Simulation summary

crystal, space group, system, measured, theory, remark, result
(100) Al2 Au1 Li1 surface, Fm-3m, -, -, DFT-r2SCAN, -, work function Φ 3.44 eV
monoclinic tungsten dioxide, -, -, -, r²SCAN+U, -, shear modulus G 105 GPa; elastic modulus (E) 275 GPa
Cu1 O4 Rh1 Ru1, Imma, "double counting: following, bands: r2scan, kelvin: 600", -, r²SCAN+DMFT at 600 K, -, sensitivity of the electrical resistivity to a factor-of-ten decrease in the assumed scattering rate 62 %
Ti2Ta6O11, P-3m1, -, -, r²SCAN+U, -, bulk modulus B_0 208 GPa
Nd1 O4 Pa1, I4₁/amd, -, -, r²SCANh, -, optical dielectric constant 4.76; lowest zone-center optical phonon frequency 77 cm⁻¹; highest Γ-point phonon frequency including LO–TO splitting 652 cm⁻¹
ordered K₀.₂₅Na₀.₇₅N₃, P422, -, -, DFT-r2SCAN, -, shear modulus G 15 GPa; elastic modulus (E) 40 GPa
YLF, I4₁/amd, -, "LiYF4 (tetragonal, I41/a): density 3.99 g/cm³ (single crystal, undoped)", DFT-r2SCAN, -, density 3.62 g/cc; decomposition energy ΔE_d (compound minus competing phases) 24 meV/atom; cohesive energy of the solid 5.57 eV/atom
(001) ordered CdSb₀.₂₅P₀.₇₅ surface, Pc, -, -, DFT-r2SCAN, -, surface energy per unit area 0.52 J m⁻²
Fe1 Ge7 Mn8 N16, P2, -, -, DFT-r2SCAN, -, net spin moment 0.12 μB per atom
vanadium(II) fluoride, P-3m1, temperature: 300, -, Boltzmann equation in r²SCAN+U+rVV10, without scattering by spins, "r2SCAN+U BTE lattice thermal conductivity κ_lat at room temperature, averaged over x, y and z 23.30 W/(m K); lowest directional κ_L at room temperature (r2SCAN+U, phonon BTE) 3.84 W/(m K); lattice thermal conductivity anisotropy ratio κ_max/κ_min at room temperature (dispersion-corrected r2SCAN+U) 8.6"
Ge2 Te3, P-31m, "temperature: 600, bands: hse06, carriers: electrons, doping: 19", -, r²SCAN's bands fitted to HSE06's (with spin-orbit coupling), -, HSE06+SOC band gap of the bands used 0.70 eV
Na3 Pt2, R-3c, -, -, DFT-r2SCAN, the magnetic order is undecided, maximum local magnetic moment 0.22 μB; saturation magnetisation μ_0M_s 0.00 T; spin polarization ratio at the Fermi energy (absolute value) 0.00 %; energy advantage of parallel spin alignment over the best alternative arrangement -3 meV per magnetic atom
(100) Ca4 O19 Ta6 surface, I23, -, -, DFT-r2SCAN, -, surface energy per unit area 0.98 J m⁻²
Hf3 Si2, P4/mbm, -, density 10.92 g/cm³ (U3Si2 type), DFT-r2SCAN, -, density 10.95 g/cc; decomposition energy ΔE_d (compound minus competing phases) -21 meV/atom; cohesive energy of the solid 6.53 eV/atom; total density of states (TDOS) at E_F 0.64 per eV per atom
ordered AgAlTe₁.₅S₀.₅, C2, -, -, perturbation theory (r²SCAN), -, ion-clamped dielectric constant passed to AMSET 7.1
Y4In3Te9, R-3m, -, -, vdW-DF3-opt2, -, net spin moment 0.00 μB per atom
Ag2BeSiO4, I-4, -, -, DFT-r2SCAN, -, shear modulus G 45 GPa; elastic modulus (E) 123 GPa
MgNi, Pm-3m, -, -, DFT-r2SCAN, -, density 5.02 g/cc; decomposition energy ΔE_d (compound minus competing phases) 56 meV/atom; cohesive energy of the solid 3.27 eV/atom; total density of states (TDOS) at E_F 0.31 per eV per atom
O9 Ta2 Zn4, P-3c1, -, -, DFT-HSE06, -, calculated smallest valence-to-conduction band separation at the same k-point 4.90 eV; bandgap calculated with spin–orbit coupling (SOC) 4.80 eV; density 7.73 g/cc; decomposition energy ΔE_d (compound minus competing phases) 49 meV/atom
(11-3) Au2 O10 Pd7 surface, P-1, -, -, DFT-r2SCAN, -, surface energy per unit area 1.14 J m⁻²
Co1 Na1 O5 Rh2, Cmcm, -, -, r²SCAN+U, -, heat of formation -1.21 eV/atom
Ca5 O24 Pb3 Zr8, R3, -, -, DFT-r2SCAN, -, "lattice contribution to the thermal conductivity at room temperature, maximized over direction (Boltzmann equation, r2SCAN functional) 2.24 W/(m K)"
N2 O9 Si2 Ta6, P-3m1, -, -, DFT-PBEsol, -, average volume per atom 11.3 Å³/atom
Bi12WMo3Te2O36, P1, -, -, DFT-PBEsol, -, average volume per atom 13.5 Å³/atom
Ca2 N2 Th1, R-3m, -, -, r²SCAN+rVV10, -, heat of formation -1.29 eV/atom
Na2FeO4, Cmcm, -, -, "PBEsol+U, of the electrons alone, at long wavelengths", -, birefringence 0.043; n 1.859
Hg1 S4 Si1 Sr1, Pnn2, -, -, r²SCAN+rVV10, -, maximum longitudinal piezoelectric constant e_33 0.19 C/m²; largest d_33 over all crystal orientations 4.0 pC/N; maximum longitudinal piezoelectric voltage coefficient 29.7 mV m/N; max. piezoelectric shear coefficient d_shear 8.3 pC/N; hydrostatic charge constant (d_h) 0.6 pC/N; max. k_t² 0.4 %
As2 Mg4 Se3 Sn1, I-4m2, -, -, DFT-HSE06, -, calculated smallest valence-to-conduction band separation at the same k-point 1.56 eV
Hf4CoSi, P4/mcc, -, -, DFT-r2SCAN, -, bulk modulus B_0 139 GPa
(100) Al6 Ba3 Ge2 O16 surface, C2, -, -, DFT-r2SCAN, -, surface energy per unit area 1.36 J m⁻²
F1 Na2 O2 V1, C2/m, -, -, r²SCAN+U, -, shear modulus G 67 GPa; elastic modulus (E) 165 GPa
C4 Mo1 Sc2 V1, P6₃/mmc, -, -, r²SCAN with the coupling to phonons, -, r2SCAN Sommerfeld coefficient 13.83 mJ/(mol K²)